a (010)-oriented YWN3 surface (No. 26) (11.8 Å slab) was studied in DFT (LDA) (remark: doubtful: it includes the strain energy of another functional's geometry), where its surface energy equals 1.23 J/m².
InGaWO6 (P-421m) was studied in DFT-PBEsol, where its formation energy equals -1.92 eV per atom.
Within DFT-r2SCAN, a (10-10)-oriented Y3Ni2CuAl3 surface (No. 189) (18.1 Å slab) is found to have a surface energy of 1.62 J/m².
ZnCN2 (No. 166) was studied in PET-MAD-S 1.6+D3(BJ) (machine-learned potential), where its lowest optical phonon at the zone centre (negative if imaginary) equals 171.9 cm⁻¹.
Within DFT-HSE06, Fe substituting for In (site 3 of 6) in In3PAs2 (Pm) (16.7% Fe) (remark: doubtful: the moment doesn't fit the electron count, so bands are partly filled on this k-mesh) is found to have a theoretical gap between filled and empty levels of 0.000 eV, a net spin moment of the cell of 3.672 μB and a largest spin moment on one atom of 3.456 μB.
a (10-10)-oriented Mg6ZnIn2 surface (No. 189) (21.0 Å slab) was studied in DFT-HSE06, where its work function equals 3.87 eV.
a (010)-oriented PbSnSSe surface (No. 11) (8.4 Å slab) was studied in DFT (LDA), where its electron affinity equals 3.89 eV.
Within rev-vdW-DF2, a (001)-oriented Co2Ge surface (No. 129) (5.8 Å slab) is found to have a density of states within about 0.2 eV of the Fermi level of 0.979 states/eV per atom, a spin polarisation near the Fermi level of -61.67 % and a largest spin moment on one atom of 1.201 μB.
Within DFT-r2SCAN, CoGaGe (No. 129) is found to have a theoretical band gap of 0.00 eV.
A neutral Se vacancy (5-fold site) in RbKSe5 (Cm) (28-atom cell) was studied in DFT-HSE06, where its theoretical widest gap near the Fermi level equals 1.719 eV and its theoretical gap between filled and empty levels equals 1.719 eV.
CsCuS (No. 63) was studied in DFT-PBEsol, where its elastic Debye temperature equals 140.3 K.
Within DFT-HSE06, a neutral N vacancy (site 3 of 3) in In3Al2N5 (No. 166) (40-atom supercell, elemental reference states) (remark: doubtful: it includes the strain energy of another functional's geometry) is found to have a formation energy of 3.05 eV.
Neutral B on the Al site in Mg3AlB8 (No. 191) (48-atom supercell, elemental reference states) was studied in DFT-PBEsol, where its formation energy equals 3.06 eV.
TaMo3S7Se (No. 156) was studied in r²SCAN+rVV10, where its density of states within about 0.4 eV of the Fermi level equals 0.188 states/eV per atom.
Cu-site Zn (site 1 of 4) in Cu9Sn2Sb (No. 12) (1/36 substitution) was studied in DFT-r2SCAN, where its density of states within about 0.4 eV of the Fermi level equals 0.272 states/eV per atom.
Neutral Ga on the Mg site in MgZrGa6 (No. 123) (supercell of 32 atoms) was studied in DFT-r2SCAN, where its mean outward shift of the defect site's first shell of neighbours equals -0.026 Å and its largest shift of a host atom equals 0.027 Å.